First-principles data

With vdW-DF-cx, we obtain for a 2D sheet of ordered WS<sub>1.5</sub>Se<sub>0.5</sub> [Pm] (2L) (remark: doubtful) an E<sub>vac</sub> − E<sub>VBM</sub> of 5.04 eV.

Calculations on Hf2ZrS6 [C2/m] with DFT (PBE) (remark: doubtful) yield an average electron effective mass of 0.57 m_0.

With DFT (PBEsol), we obtain for LuScPCl [R3m] a cell parameter a of 3.811 Å, a unit-cell parameter c of 18.78 Å, a density of 6.038 g/cm3, a mean distance to the closest neighbouring atom of 2.623 Å and a min. internuclear distance of 2.524 Å.

Calculations on WC-type ZrTe(11-20) surface (11.4 Å thick film) with DFT (PBE) yield a γ<sub>surf</sub> of 1.05 J/m2.